When PbCd2SeTe2 [Cm] is calculated with TASK, the mean electron effective mass is 0.38 m_e.
We ran vdW-DF-cx on BiLaCs2S4 [P2/m] and found that its mean electron effective mass is 0.38 m_e.
When CsRbSb2F8 [C2] is calculated with TASK, the mean electron effective mass is 1.77 m_e.
When ordered Mg0.2Hg0.8Se [I-4m2] is calculated with HISS, the mean electron effective mass is 0.07 m_e.